First-principles data

K₂NdAcO₄ (space group No. 10) | DFT-HSE06 (remark: 4f levels left out) | theoretical band gap Eg: 4.7 eV
BaSn (space group I41/amd) | DFT-r2SCAN | theoretical band gap Eg: 0.0 eV